Calculated properties

Formula  Symmetry  System  Functional  Shortest Sc–Sc distance [Å]  d_min(Sc–Al) [Å]  Shortest Al–Al distance [Å]
Al₃Sc  Pm3̄m  scandium atoms randomly occupying aluminum lattice sites, 5.8 defects per 100 lattice sites, i.e. 8% of the Al sublattice  DFT-PBEsol  2.89  2.79  2.81